compound & symmetry & case & functional & electron work function [eV] \\
\hline
Nb$_{11}$Hf & Cmmm & (010)-oriented surface, 20.9 Å slab & HSE12s & 4.67 \\
La$_2$Sr & P$\bar{3}$m1 & (10$\bar{1}$1)-oriented surface, 15.5 Å slab & PBEsol & 2.73 \\